First-principles data

At the SCAN level, BeZnS₂ (P-4m2) shows a calculated band gap of 3.52 eV. In experiments on GaP (F-43m), the band gap is 2.26 eV (zinc blende, indirect). At the PBE0 level, zinc-blende GaP (F-43m) shows a calculated band gap of 2.98 eV. At the AM05 level, calcite CaCO3 (R-3c) shows a calculated band gap of 5.05 eV. At the DFT (PBEsol) level, Nb₄Si₂CN (P-3m1) shows a calculated band gap of 0.00 eV. In experiments on unstrained ZnSe (cubic, F-43m), the band gap is 2.6 eV. At the HSE06@PBE level, zinc-blende ZnSe (F-43m) (+0.75% biaxial strain in the (001) plane) shows a calculated band gap of 2.30 eV. Experiment gives ZnS0.5Te0.5 (alloy) at ambient pressure a band gap of 2.36 eV. According to PBE0@PBE, Zn2STe (P3m1) (at 1 GPa) has a calculated band gap of 1.86 eV. Experimentally, CuI (F-43m) has a band gap of 2.95 eV (298 K). At the hybrid DFT (HSE06) level, gamma-cuprous iodide shows a calculated band gap of 2.73 eV. At the DFT (PBEsol) level, LiMgPdSn (F-43m) shows a calculated band gap of 0.00 eV. At the HSE06@PBE level, ordered AlP₀.₇₅As₀.₂₅ (P-4m2) shows a calculated band gap of 2.08 eV. According to DFT (PBE), TiNbN₂ (P-6m2) (on the lattice of TiMoN2) has a calculated band gap of 0.00 eV. At the HSEsol level, delafossite copper(I) aluminate (R-3m) (at 8 GPa) shows a calculated band gap of 3.66 eV. According to vdW-DF, SrLaBi (Imm2) has a calculated band gap of 0.00 eV. At the HSE06@PBE level, BeCdSSe (P3m1) shows a calculated band gap of 1.97 eV. According to GW (G₀W₀@PBE), CuAu-ordered Ga₀.₅Al₀.₅As (P-4m2) (-2.4% uniaxial strain along [001]) has a calculated band gap of 1.70 eV. At the PW91 level, CaPd₅ (P6/mmm) shows a calculated band gap of 0.00 eV. At the HSE06@PBE level, BeHgS₂ (R3m) (+3.6% uniaxial strain along [0001], other dimensions held) shows a calculated band gap of 1.52 eV.